Simulation summary

Y4Al4O11 in P1, holes
functional: HSE06 + spin-orbit coupling
thermopower at 900 K for a doping level of 1e+18 cm⁻³: 669 μV/K
thermopower at 900 K for a doping level of 1e+19 cm⁻³: 471 μV/K
thermopower at 900 K for a doping level of 1e+20 cm⁻³: 273 μV/K
thermopower at 900 K for a doping level of 1e+21 cm⁻³: 87 μV/K

LuSeO$_{3}$F in P2$_{1}$/m, monoclinic, holes
functional: HSE06 + spin-orbit coupling
thermopower at 900 K for a doping level of 1e+18 cm⁻³: 791 μV/K
thermopower at 900 K for a doping level of 1e+19 cm⁻³: 592 μV/K
thermopower at 900 K for a doping level of 1e+20 cm⁻³: 394 μV/K
thermopower at 900 K for a doping level of 1e+21 cm⁻³: 197 μV/K

BiTeSe in C2/m, holes
functional: r²SCAN + spin-orbit coupling
remark: The undoped crystal's own electrons and holes change the coefficient by 10 μV/K or more up to 10¹⁹ per cm³ at 300 K, up to 10²⁰ at 600 K and up to 10²⁰ at 900 K, and the second set's often at heavier doping and lower temperature too. Those values, of which some even have their sign reversed, hang on the gap, and on giving electrons and holes the same relaxation time. r2SCAN usually makes a gap too narrow. HSE06 gives these bands a gap of 0.04 eV
thermopower at 900 K for a doping level of 1e+18 cm⁻³: -4 μV/K
thermopower at 900 K for a doping level of 1e+19 cm⁻³: 10 μV/K
thermopower at 900 K for a doping level of 1e+20 cm⁻³: 128 μV/K
thermopower at 900 K for a doping level of 1e+21 cm⁻³: 131 μV/K

HfSc$_{2}$S$_{5}$ in Cmcm, orthorhombic, holes
functional: HSE06 + spin-orbit coupling
thermopower at 900 K for a doping level of 1e+18 cm⁻³: 614 μV/K
thermopower at 900 K for a doping level of 1e+19 cm⁻³: 416 μV/K
thermopower at 900 K for a doping level of 1e+20 cm⁻³: 227 μV/K
thermopower at 900 K for a doping level of 1e+21 cm⁻³: 81 μV/K

CdCu$_{2}$GeTe$_{2}$S$_{2}$ in Fmm2, orthorhombic, holes
functional: r²SCAN + spin-orbit coupling
remark: The undoped crystal's own electrons and holes change the coefficient by 10 μV/K or more up to 10¹⁸ per cm³ at 300 K, up to 10¹⁹ at 600 K and up to 10²⁰ at 900 K, and the second set's often at heavier doping and lower temperature too. Those values, of which some even have their sign reversed, hang on the gap, and on giving electrons and holes the same relaxation time. r2SCAN usually makes a gap too narrow. HSE06 gives these bands a gap of 0.72 eV
thermopower at 900 K for a doping level of 1e+18 cm⁻³: -62 μV/K
thermopower at 900 K for a doping level of 1e+19 cm⁻³: -4 μV/K
thermopower at 900 K for a doping level of 1e+20 cm⁻³: 256 μV/K
thermopower at 900 K for a doping level of 1e+21 cm⁻³: 145 μV/K

SnCdAg$_{2}$S$_{4}$ in I$\bar{4}$2m, tetragonal, holes
functional: HSE06 + spin-orbit coupling
thermopower at 900 K for a doping level of 1e+18 cm⁻³: 732 μV/K
thermopower at 900 K for a doping level of 1e+19 cm⁻³: 535 μV/K
thermopower at 900 K for a doping level of 1e+20 cm⁻³: 340 μV/K
thermopower at 900 K for a doping level of 1e+21 cm⁻³: 168 μV/K

WZnN$_{2}$ in P6$_{3}$mc, hexagonal, electrons
functional: r²SCAN + spin-orbit coupling
remark: The undoped crystal's own electrons and holes change the coefficient by 10 μV/K or more up to 10²⁰ per cm³ at 300 K, up to 10²⁰ at 600 K and up to 10²⁰ at 900 K, and the second set's often at heavier doping and lower temperature too. Those values hang on the overlap, and on giving electrons and holes the same relaxation time. r2SCAN can close a real gap. HSE06 gives these bands a gap of 0.35 eV
thermopower at 900 K for a doping level of 1e+18 cm⁻³: -81 μV/K
thermopower at 900 K for a doping level of 1e+19 cm⁻³: -88 μV/K
thermopower at 900 K for a doping level of 1e+20 cm⁻³: -138 μV/K
thermopower at 900 K for a doping level of 1e+21 cm⁻³: -120 μV/K

Ti$_{2}$ZrO$_{6}$ in Cm, monoclinic, electrons
functional: r²SCAN + spin-orbit coupling
thermopower at 900 K for a doping level of 1e+18 cm⁻³: -767 μV/K
thermopower at 900 K for a doping level of 1e+19 cm⁻³: -568 μV/K
thermopower at 900 K for a doping level of 1e+20 cm⁻³: -370 μV/K
thermopower at 900 K for a doping level of 1e+21 cm⁻³: -175 μV/K

baddeleyite (ZrO$_{2}$), holes
functional: r²SCAN + spin-orbit coupling
thermopower at 900 K for a doping level of 1e+18 cm⁻³: 792 μV/K
thermopower at 900 K for a doping level of 1e+19 cm⁻³: 594 μV/K
thermopower at 900 K for a doping level of 1e+20 cm⁻³: 396 μV/K
thermopower at 900 K for a doping level of 1e+21 cm⁻³: 199 μV/K

half-Heusler BiRhHf, electrons
functional: r²SCAN + spin-orbit coupling
remark: The undoped crystal's own electrons and holes change the coefficient by 10 μV/K or more up to 10¹⁸ per cm³ at 600 K and up to 10¹⁹ at 900 K, and the second set's often at heavier doping and lower temperature too. Those values hang on the gap, and on giving electrons and holes the same relaxation time. HSE06 gives these bands a gap of 0.76 eV
thermopower at 900 K for a doping level of 1e+18 cm⁻³: -157 μV/K
thermopower at 900 K for a doping level of 1e+19 cm⁻³: -301 μV/K
thermopower at 900 K for a doping level of 1e+20 cm⁻³: -190 μV/K
thermopower at 900 K for a doping level of 1e+21 cm⁻³: -146 μV/K

FeSi-type RhGe, electrons
functional: r²SCAN + spin-orbit coupling
remark: The undoped crystal's own electrons and holes change the coefficient by 10 μV/K or more up to 10²¹ per cm³ at 300 K, up to 10²¹ at 600 K and up to 10²¹ at 900 K, and the second set's often at heavier doping and lower temperature too. Those values, of which some even have their sign reversed, hang on the overlap, and on giving electrons and holes the same relaxation time. HSE06 gives these bands no gap
thermopower at 900 K for a doping level of 1e+18 cm⁻³: 19 μV/K
thermopower at 900 K for a doping level of 1e+19 cm⁻³: 19 μV/K
thermopower at 900 K for a doping level of 1e+20 cm⁻³: 15 μV/K
thermopower at 900 K for a doping level of 1e+21 cm⁻³: -28 μV/K

AgCsBr$_{2}$ in Cmcm, orthorhombic, holes
functional: HSE06 + spin-orbit coupling
thermopower at 900 K for a doping level of 1e+18 cm⁻³: 749 μV/K
thermopower at 900 K for a doping level of 1e+19 cm⁻³: 550 μV/K
thermopower at 900 K for a doping level of 1e+20 cm⁻³: 352 μV/K
thermopower at 900 K for a doping level of 1e+21 cm⁻³: 154 μV/K

CrAg$_{6}$SiO$_{8}$ in I4$_{1}$/amd, tetragonal, electrons
functional: HSE06 + spin-orbit coupling
thermopower at 900 K for a doping level of 1e+18 cm⁻³: -327 μV/K
thermopower at 900 K for a doping level of 1e+19 cm⁻³: -358 μV/K
thermopower at 900 K for a doping level of 1e+20 cm⁻³: -182 μV/K

K$_{2}$O$_{2}$ in Cmce, orthorhombic, electrons
functional: r²SCAN + spin-orbit coupling
thermopower at 900 K for a doping level of 1e+18 cm⁻³: -716 μV/K
thermopower at 900 K for a doping level of 1e+19 cm⁻³: -518 μV/K
thermopower at 900 K for a doping level of 1e+20 cm⁻³: -322 μV/K
thermopower at 900 K for a doping level of 1e+21 cm⁻³: -139 μV/K

double perovskite BiLaSr$_{2}$O$_{6}$, electrons
functional: r²SCAN + spin-orbit coupling
thermopower at 900 K for a doping level of 1e+18 cm⁻³: -655 μV/K
thermopower at 900 K for a doping level of 1e+19 cm⁻³: -458 μV/K
thermopower at 900 K for a doping level of 1e+20 cm⁻³: -271 μV/K
thermopower at 900 K for a doping level of 1e+21 cm⁻³: -118 μV/K

Al$_{2}$SrO$_{4}$ in P2$_{1}$, monoclinic, holes
functional: r²SCAN + spin-orbit coupling
remark: The holes are so heavy that they may hop rather than move in bands, which the calculation assumes
thermopower at 900 K for a doping level of 1e+18 cm⁻³: 834 μV/K
thermopower at 900 K for a doping level of 1e+19 cm⁻³: 635 μV/K
thermopower at 900 K for a doping level of 1e+20 cm⁻³: 437 μV/K
thermopower at 900 K for a doping level of 1e+21 cm⁻³: 243 μV/K

ZnMg$_{2}$TeO$_{6}$ in R3, rhombohedral, electrons
functional: r²SCAN + spin-orbit coupling
thermopower at 900 K for a doping level of 1e+18 cm⁻³: -515 μV/K
thermopower at 900 K for a doping level of 1e+19 cm⁻³: -319 μV/K
thermopower at 900 K for a doping level of 1e+20 cm⁻³: -142 μV/K

Bi$_{2}$OSe$_{2}$ in Cmc2$_{1}$, orthorhombic, electrons
functional: HSE06 + spin-orbit coupling
thermopower at 900 K for a doping level of 1e+18 cm⁻³: -427 μV/K
thermopower at 900 K for a doping level of 1e+19 cm⁻³: -285 μV/K
thermopower at 900 K for a doping level of 1e+20 cm⁻³: -138 μV/K

BaAl2Si2 in I4/mmm, holes
functional: HSE06 + spin-orbit coupling
thermopower at 900 K for a doping level of 1e+18 cm⁻³: 7 μV/K
thermopower at 900 K for a doping level of 1e+19 cm⁻³: 7 μV/K
thermopower at 900 K for a doping level of 1e+20 cm⁻³: 7 μV/K
thermopower at 900 K for a doping level of 1e+21 cm⁻³: 10 μV/K

Zn2ScSbO6 in R3, electrons
functional: r²SCAN + spin-orbit coupling
thermopower at 900 K for a doping level of 1e+18 cm⁻³: -501 μV/K
thermopower at 900 K for a doping level of 1e+19 cm⁻³: -306 μV/K
thermopower at 900 K for a doping level of 1e+20 cm⁻³: -131 μV/K

SnZnAs$_{2}$ in P$\bar{4}$m2, tetragonal, holes
functional: HSE06 + spin-orbit coupling
thermopower at 900 K for a doping level of 1e+18 cm⁻³: -37 μV/K
thermopower at 900 K for a doping level of 1e+19 cm⁻³: 371 μV/K
thermopower at 900 K for a doping level of 1e+20 cm⁻³: 230 μV/K
thermopower at 900 K for a doping level of 1e+21 cm⁻³: 98 μV/K

Sr$_{3}$Si$_{2}$B$_{6}$O$_{16}$ in P$\bar{1}$, triclinic, electrons
functional: HSE06 + spin-orbit coupling
thermopower at 900 K for a doping level of 1e+18 cm⁻³: -559 μV/K
thermopower at 900 K for a doping level of 1e+19 cm⁻³: -362 μV/K
thermopower at 900 K for a doping level of 1e+20 cm⁻³: -180 μV/K
thermopower at 900 K for a doping level of 1e+21 cm⁻³: -80 μV/K

CsPO$_{3}$ in Pnma, orthorhombic, electrons
functional: r²SCAN + spin-orbit coupling
thermopower at 900 K for a doping level of 1e+18 cm⁻³: -543 μV/K
thermopower at 900 K for a doping level of 1e+19 cm⁻³: -346 μV/K
thermopower at 900 K for a doping level of 1e+20 cm⁻³: -163 μV/K

InY$_{3}$O$_{6}$ in R$\bar{3}$, rhombohedral, electrons
functional: r²SCAN + spin-orbit coupling
thermopower at 900 K for a doping level of 1e+18 cm⁻³: -541 μV/K
thermopower at 900 K for a doping level of 1e+19 cm⁻³: -344 μV/K
thermopower at 900 K for a doping level of 1e+20 cm⁻³: -161 μV/K